Simulation summary

Q: What does r²SCAN give for Sr$_3$Ga$_2$O$_6$ (R$\bar{3}$)?
A: The atomic volume is 16.2 Å³/atom.

Q: What does r²SCAN+rVV10 give for K$_2$Sb$_3$Te$_6$ (C2/m)?
A: The atomic volume is 36.7 Å³/atom.